According to PBEsol, rhombohedral Li$_2$Mg$_4$CoAu (R$\bar{3}$m) (+1.2% uniaxial strain along [0001]) has a volume of 16.5 Å³ per atom.
According to r2SCAN, a sheet of TiGePTe$_2$ (remark: doubtful) has a work function of 4.98 eV.
According to PET-OMat-S (machine-learned potential), orthorhombic TiNbSi$_4$ (F222) (-3.6% biaxial strain in the (010) plane) has an energy relative to the unstrained cell of 53.09 meV/atom and a mean in-plane stress, positive in tension of -17.33 GPa.
At the PBE level, BaHfAsBi (R3m) shows a volume of 30.5 Å³ per atom.
According to PBE+D3(BJ), a sheet of Mo$_3$SnTe$_8$ has a density of states within about 0.2 eV of the Fermi level of 0.447 states/eV per atom.
According to PBE, monoclinic ordered In$_{0.5}$Al$_{1.5}$O$_3$ (Cm) has a density of 4.527 g/cm³, a mean distance to the nearest neighbour of 1.854 Å, a lattice constant a of 12.12 Å, a lattice constant b of 3.029 Å, a lattice constant c of 6.040 Å and a β of the conventional cell of 105.1 °.
According to LDA, B32 LiGa has a density of states within about 0.2 eV of the Fermi level of 0.172 states/eV per atom and a mean Fermi velocity of 4.888 10⁵ m/s.
At the r2SCAN level, Ag3CuNi2Sn2 (Pm) (-1% uniaxial strain along [001]) shows an energy relative to the unstrained cell of 0.575 meV/atom and a uniaxial stress, positive in tension of -0.973 GPa.
At the PBEsol level, tetragonal Ba$_2$ZrTiO$_6$ (P4/mmm) (+1% biaxial strain in the (100) plane) shows a lattice constant c of 8.222 Å, a density of 6.082 g/cm³, a mean distance to the nearest neighbour of 2.181 Å, a shortest distance from O to its first shell of neighbours of 1.958 Å, a longest distance from O to its first shell of neighbours of 2.153 Å and a strain normal to the (100) plane of -0.570 %.
At the PET-MAD-S 1.6 (machine-learned potential) level, SnSi3 (P-4m2) shows a volume of 23.5 Å³ per atom.
At the PBEsol level, cubic CaTi$_2$GeO$_6$ (Fm$\bar{3}$m) shows a volume of 11.3 Å³ per atom.
At the PBEsol level, tetragonal Lu$_2$ScInN$_4$ (I$\bar{4}$m2) (-0.75% biaxial strain in the (110) plane) shows a lattice constant a of 4.640 Å, a lattice constant c of 9.197 Å, a density of 9.489 g/cm³, a mean distance to the nearest neighbour of 2.270 Å, a shortest distance from Sc to its first shell of neighbours of 2.243 Å and a longest distance from Sc to its first shell of neighbours of 2.320 Å.
According to LDA, cubic ZnPt (Pm$\bar{3}$m) (remark: doubtful) has a mean Fermi velocity of 5.619 10⁵ m/s.
At the r2SCAN level, monoclinic ordered Hf$_{0.5}$Ti$_{0.5}$Mo (P2/m) (at 3 GPa) shows a density of states within about 0.2 eV of the Fermi level of 1.020 states/eV per atom.
At the LDA level, monoclinic CdCoSe$_2$ (Cm) shows a net magnetic moment of 0.00 μB per atom.
According to r2SCAN, a sheet of SnCuBi4Te8 has a mean distance to the nearest neighbour of 2.956 Å, a height between the outermost atoms of 11.47 Å, a lattice constant a of 4.348 Å, a lattice constant b of 7.571 Å and a mean distance from the Cu site to its 3 nearest neighbours of 2.512 Å.